We ran HSE06-D3(BJ)//r²SCAN+rVV10 on the reaction Al(CH3)2* + F* + CH4(g) → Al(CH3)3* + HF(g) at a top Al atom (originally bonded to 3 O and 3 F) on fluorinated alpha-Al2O3(0001), 15.3 F/nm² (1.37 nm² cell) (remark: not checked against measurements) and found that its reaction energy of the ligand's uptake is 3.57 eV. We ran LDA on Hf0.5Zr0.5O2, polar orthorhombic phase (Pca21) ((001) film at -3% biaxial strain, one quasi-random Hf16Zr16O64 cell, lowest unconstrained path found for polarization reversal in 32 formula units) (remark: not checked against measurements; the path passes a structure below both polar states) and found that its switching barrier is 28.2 meV per formula unit. When an In atom (bonded to 6 O; 3.38 Å from the defect) at an O vacancy holding two H (charge 0; as two H on metals; the missing O was bonded to 1 In and 3 Zn; nearest metals Zn at 1.9 Å, Zn at 2.1 Å, In at 2.1 Å, Zn at 2.8 Å and Zn at 3.3 Å) in amorphous InGaZnO_x (In/Ga/Zn molar ratio 3/1/1) is calculated with r2SCAN (remark: not checked against measurements; a learned potential made the glass; with the core hole its sign may differ), the initial-state In 1s binding-energy shift (relative to its element's mean in the defect-free film) is 0.11 eV and the initial-state In 1s binding-energy shift (relative to the same atom without the defect) is -0.11 eV. We ran r²SCAN + transition-state theory with r²SCAN vibrations on yttrium monosilicide (Cmcm) (0.2 at.% excess Y) (remark: this method missed its lab check on diffusion in compounds; a lower path may exist) and found that its Arrhenius activation energy at 300 °C of the net-transport (not tracer) diffusivity of whole formula units (along a) is 4.54 eV, its log10 of the net-transport (not tracer) diffusivity of whole formula units in cm²/s at 100 °C (along a) is -62.4, its log10 of the net-transport (not tracer) diffusivity of whole formula units in cm²/s at 300 °C (along a) is -41.0, its log10 of the net-transport (not tracer) diffusivity of whole formula units in cm²/s at 400 °C (along a) is -35.1, its prefactor of the net-transport (not tracer) diffusivity of whole formula units (along a) is 0.08 cm²/s and its activation volume of the net-transport (not tracer) diffusivity of whole formula units (along a) is 1.40 atomic volumes. When the F + Ni system (two neutral atoms in free space) (lowest electronic state found, relative to the separate atoms) is calculated with scalar-relativistic ωB97M-V (remark: not checked against measurements), the interaction energy (0.4 Å apart) is 968.0 eV, the interaction energy (0.45 Å apart) is 671.3 eV, the interaction energy (0.5 Å apart) is 475.4 eV, the interaction energy (0.6 Å apart) is 254.2 eV, the interaction energy (0.7 Å apart) is 145.4 eV and the interaction energy (0.8 Å apart) is 86.32 eV. When the gas-phase ion-pair formation e⁻ + Mo(O)MeCl → Mo(O)Me⁺ + Cl⁻ + e⁻ is calculated with r²SCAN-D4//ωB97X-D3(BJ) (remark: not checked against measurements), the thermochemical threshold energy at 0 K is 8.71 eV. When antipolar o-ZrO2 (Pbca) doped with 12.5 cat.% Al and with F on 6.25% of the anion sites (stress-free, one quasi-random Zr28Al4O60F4 cell) is calculated with HSE06 on r²SCAN+rVV10 geometries (remark: not checked against measurements), the theoretical band gap (counting any defect levels) is 5.33 eV. We ran PW6B95-D3(BJ)//ωB97X-D3(BJ) on the protonolysis reaction WCl5 + CH3CH(CH3)OH → W(CH3CH(CH3)O)Cl4 + HCl in the gas phase (remark: the same calculation in ωB97M-V missed its lab check on activation energies; strong spin-orbit coupling is left out) and found that its activation enthalpy at 298 K (from separated reactants, doublet path) is -16.4 kJ/mol. When the reaction RuCpEt(CO)2 → Ru(C5H5)Et(CO)* + CO (RuCpEt(CO)2 = dicarbonyl(cyclopentadienyl)(ethyl)ruthenium) on a-Si3N4 slab terminated by NH2 (4.3 nm⁻²) and NH (4.3 nm⁻²) (1.16 nm² cell, gas at 10 Pa) is calculated with transition-state theory on r²SCAN+rVV10 (remark: this method missed its lab check on sticking probabilities; an approximate top, which may be no true saddle; its edge-sharing tetrahedra may be unusually reactive; one patch of a glass that a learned potential made; the slab has a lower form; with estimated vibrations), the log10 of the prefactor of the reaction from the adsorbed state in s⁻¹ (250 °C) is 13.3 and the log10 of the rate constant of the reaction from the adsorbed state in s⁻¹ (250 °C) is -7.7. We ran r2SCAN on a Cr substitutional on Ga in hexagonal gallium nitride (net spin 3 μB at charge 0 and 4 μB at charge -1) (remark: one charge would lose its carrier to a band; such energies were too low in their lab check) and found that its vertical photoionization energy (electron release from charge -1) is 0.25 eV and its vertical emission energy if radiative (hole capture at charge -1) is 2.12 eV. We ran r²SCAN with half a core hole on an O atom (neighbours Zn at 1.96 Å (which has 4 O), In at 2.12 Å (5 O), In at 2.13 Å (5 O), In at 2.23 Å (5 O); 3.53 Å from the defect) at an O vacancy (charge +2; the missing O was bonded to 4 In; nearest metals In at 1.8 Å, In at 2.3 Å, In at 2.7 Å, In at 2.7 Å and In at 3.4 Å) in a-InZnO (In:Zn = 1:1) (1 eV broadening, energy scale calibrated to ZnO's measured peak) (remark: not checked against measurements; a learned potential made the glass; the structure isn't a minimum in HSE06; includes a lasting rearrangement of the glass) and found that its peak cross-section of the O K-edge absorption (1st of 2 peaks) is 1.08 Mb and its peak cross-section of the O K-edge absorption (2nd of 2 peaks) is 0.98 Mb. We ran ωB97M-V//PBE0-D3(BJ) on gaseous [CuF]2 and found that its ground-state spin multiplicity is 1.